an antiparallel bilayer of CdI2-type PbBr2 in AbC AcB stacking, sites lettered from the bottom, anions in capitals by HSE06 on r²SCAN+rVV10 geometries (remark: not checked against measurements) -> theoretical band gap 3.59 eV